First-principles data

Task: estimate the r2SCAN result for Cs2NdReN4 (Pmn21) (remark: 4f moments left out).
Answer: net magnetization 0.0 Bohr magnetons per atom

Q: What does Boltzmann equation in r2SCAN give for GaO (Imm2)?
A: The coherence fraction κC/(κP + κC) at room temperature from r2SCAN BTE calculations is 0.20 %, the κL,max/κL,min (r2SCAN, 300 K) is 1.9, the lowest directional κL at room temperature (r2SCAN) is 22.82 W/(m·K), the mean phonon Γ/ω (r2SCAN, 300 K) is 0.8 % and the direction-averaged lattice contribution to the thermal conductivity at room temperature from Boltzmann transport theory at the r2SCAN level is 32.72 W/(m·K).

Task: estimate the r2SCAN result for SrAg2SiSe4 (I-42m).
Answer: volumetric mass density 5.35 g/cm³, signed distance to the hull of all other phases (positive above) 6 meV per atom and cohesive energy of the solid 3.66 eV per atom

Q: What does anisotropic Eliashberg theory in r2SCAN give for Ti2TaMoC4 (P2/m)?
A: The Tc within anisotropic Migdal-Eliashberg theory at the r2SCAN level is 10.8 K.